Computed values

## C₄H₄N₄O₈ (P1̄)
r2SCAN+rVV10 results
2p-projected electron count per N site in the occupied bands: 2.1
mean energy of the filled nitrogen 2p states measured from the valence band edge: -7.11 eV

## LaBiS3 (P21/m)
r2SCAN+rVV10 results
3p-projected electron count per S site in the occupied bands: 4.7
mean energy of the filled sulfur 3p states measured from the valence band edge: -2.17 eV

## Ba₃Ag₃Au₂ (Cmcm)
DFT (r2SCAN) results
5p-projected electron count per Ba site in the occupied bands: 6.0
mean energy of the filled barium 5p states measured from the Fermi level: -14.24 eV
4d-projected electron count per Ag site in the occupied bands: 9.9
mean energy of the filled silver 4d states measured from the Fermi level: -4.93 eV
5d-projected electron count per Au site in the occupied bands: 9.8
mean energy of the filled gold 5d states measured from the Fermi level: -4.51 eV

## USnO (P4/nmm)
DFT (r2SCAN) results
5p-projected electron count per Sn site in the occupied bands: 2.6
mean energy of the filled tin 5p states measured from the Fermi level: -2.58 eV
2p-projected electron count per O site in the occupied bands: 4.6
mean energy of the filled oxygen 2p states measured from the Fermi level: -6.08 eV

## Ca₄ZnGa (P4/mmm)
DFT (r2SCAN) results
3d-projected electron count per Zn site in the occupied bands: 10
mean energy of the filled zinc 3d states measured from the Fermi level: -7.15 eV
4s-projected electron count per Ga site in the occupied bands: 1.7
mean energy of the filled gallium 4s states measured from the Fermi level: -5.78 eV
4p-projected electron count per Ga site in the occupied bands: 3.1
mean energy of the filled gallium 4p states measured from the Fermi level: -1.36 eV

## Mg₂Ir₂B (Cmmm)
DFT (r2SCAN) results
5d-projected electron count per Ir site in the occupied bands: 8.3
mean energy of the filled iridium 5d states measured from the Fermi level: -3.36 eV
2p-projected electron count per B site in the occupied bands: 2.8
mean energy of the filled boron 2p states measured from the Fermi level: -5.31 eV

## MoPt₁₂In₃ (P4/mmm)
DFT (r2SCAN) results
5p-projected electron count per In site in the occupied bands: 2.1
mean energy of the filled indium 5p states measured from the Fermi level: -4.79 eV

## KEuP4O12 (P21)
DFT (r2SCAN) results
3p-projected electron count per K site in the occupied bands: 6.0
mean energy of the filled potassium 3p states measured from the valence band edge: -10.76 eV
5d-projected electron count per Eu site in the occupied bands: 1.1
mean energy of the filled europium 5d states measured from the valence band edge: -3.66 eV
4f-projected electron count per Eu site in the occupied bands: 6.1
mean energy of the filled europium 4f states measured from the valence band edge: -0.80 eV

## CaTe₂O₅ (P2₁/c)
DFT (r2SCAN) results
5s-projected electron count per Te site in the occupied bands: 1.3
mean energy of the filled tellurium 5s states measured from the valence band edge: -7.90 eV
5p-projected electron count per Te site in the occupied bands: 1.9
mean energy of the filled tellurium 5p states measured from the valence band edge: -3.85 eV
2p-projected electron count per O site in the occupied bands: 5.1
mean energy of the filled oxygen 2p states measured from the valence band edge: -2.20 eV

## BaMnBr5 (C2/c)
r2SCAN+U+rVV10 results
5p-projected electron count per Ba site in the occupied bands: 6.0
mean energy of the filled barium 5p states measured from the valence band edge: -12.13 eV
3d-projected electron count per Mn site in the occupied bands: 5.2
mean energy of the filled manganese 3d states measured from the valence band edge: -3.89 eV
4p-projected electron count per Br site in the occupied bands: 5.6
mean energy of the filled bromine 4p states measured from the valence band edge: -1.86 eV

## (H3O)UO2(HSeO3)(SeO4) (P21/c)
r2SCAN+rVV10 results
4p-projected electron count per Se site in the occupied bands: 1.8
mean energy of the filled selenium 4p states measured from the valence band edge: -5.02 eV
2p-projected electron count per O site in the occupied bands: 4.7
mean energy of the filled oxygen 2p states measured from the valence band edge: -2.68 eV

## ZnInGa₆ (Pmm2)
DFT (r2SCAN) results
3d-projected electron count per Zn site in the occupied bands: 9.9
mean energy of the filled zinc 3d states measured from the Fermi level: -7.68 eV
5s-projected electron count per In site in the occupied bands: 1.0
mean energy of the filled indium 5s states measured from the Fermi level: -5.52 eV
5p-projected electron count per In site in the occupied bands: 1.8
mean energy of the filled indium 5p states measured from the Fermi level: -3.90 eV